Simulation summary

- the reaction SiH3Cl* → SiH3* + Cl* on Si-terminated Mo3Si(110): RPBE//rev-vdW-DF2 (remark: not checked against measurements) reaction energy E_rxn, non-interacting separate adsorbates 0.23 eV
- zincblende SiGe, C interstitial, an ordered alloy, charge -1, spin 1/2, about Cs symmetry, nucleus: Si with 1 C at 1.78 Å and 3 Ge at 2.37 to 2.49 Å, 3.07 Å from the atom with the most spin: HSE (remark: the isotropic part lacks core polarization) ²⁹Si principal hyperfine coupling constant (smallest in magnitude) -69.1 MHz, intermediate-magnitude principal value of the ²⁹Si hyperfine tensor -69.8 MHz, ²⁹Si principal hyperfine coupling constant of largest magnitude -73.3 MHz
- F-terminated amorphous SiO2 (4.1 F nm⁻²), inhibitor layer of (dimethylamino)trimethylsilane (bound by SiMe3(NMe2) → SiC3H9* + C2H6N*, opening a bond of the surface), 1.45 nm² surface unit cell: optB88-vdW//r²SCAN+rVV10 (remark: r2SCAN+rVV10 missed its lab check on layers' densities and losses; one more molecule would fit; one patch of a glass that a learned potential made; sensitive to the site; the slab has a lower form; this layer may not form) reaction energy per added molecule from 0 to 0.7 per nm² -2.43 eV, reaction energy per added molecule from 0.7 to 1.4 per nm² -0.92 eV
- β-Si3N4(0001) with 6.0 OH/nm² and 6.0 NH/nm², tetrakis(dimethylamido)hafnium adsorbed on a full inhibitor layer of bis(dimethylamino)dimethylsilane (bound by SiMe2(NMe2)2 + H* → SiC4H12N* + C2H7N; 2.0 per nm²), supercell area 1.50 nm², p_gas = 10 Pa: transition-state theory on rev-vdW-DF2//r²SCAN+rVV10 (remark: not checked against measurements; the slab has a lower form; with estimated vibrations) common logarithm of the fraction of sites occupied by the intact molecule at equilibrium at 250 °C, disregarding reactions -10.9
- gas-phase ligand exchange between SiH3N(CH3)2 and SiH2I2 to form SiH3I and SiH2IN(CH3)2: transition-state theory with Eckart tunneling on PBE0-D3(BJ)//ωB97X-D3(BJ) (remark: not checked against measurements) log10 rate constant (cm3 molecule-1 s-1, 100 °C, high-P limit) -21.9, log10 rate constant (cm3 molecule-1 s-1, 200 °C, high-P limit) -20.7, log10 rate constant (cm3 molecule-1 s-1, 300 °C, high-P limit) -19.8, log10 rate constant (cm3 molecule-1 s-1, 400 °C, high-P limit) -19.2
- free-standing (001) slab of polar orthorhombic (Pca21) ZrO2 with 6 cation layers, polar axis c, 1×2 cell, with 2 × (OH⁻ added on the positive face and H⁺ added on the negative face), doped with 1 Si for Zr per 53 Å² cell, dopants in the middle layers: r²SCAN on r²SCAN+rVV10 geometries (remark: not checked against measurements; sensitive to the arrangement of H; its sign can depend on which middle layer the dopants took) ΔE_vac(doped) − ΔE_vac(undoped) with ΔE_vac taken as positive minus negative polar face 0.96 eV
- monoclinic ZrO2, Zr self-interstitial, charge -1, spin 1/2, about C1 symmetry, nucleus: Zr with 7 O at 2.14 to 2.31 Å and 1 Zr at 2.67 Å, with the most spin: DD-PBE0 on HSE06 geometries (remark: not checked against measurements) e²qQ/h (⁹¹Zr) 30.5 MHz
- cubic IrAl (Pm-3m), shear displacement by [001] across the (110) plane: r²SCAN magnitude of the slip vector 2.994 Å